DFT results

Q: What does HSE06@PBE give for CaH$_{12}$O$_{6}$Br$_{2}$ (P321) (-1% axial strain in the [0001] direction)?
A: The calculated min. direct gap is 5.431 eV.

Q: What does SevenNet-l3i5 (machine-learned potential) give for Li$_{2}$SiO$_{3}$ (Cmc2$_{1}$)?
A: The VRH shear modulus G is 47.63 GPa and the Hill-averaged Young's modulus is 117.2 GPa.

Q: What does GGA-PBEsol give for Co4N (Pm-3m) (spins alternating (111) planes)?
A: The density ρ is 8.546 g/cm3 and the nearest-neighbor distance averaged over all atoms is 1.973 Å.

Task: estimate the LAK result for Sr$_{2}$TiPbO$_{6}$ (Fm-3m).
Answer: V/N 14 Å³ per atom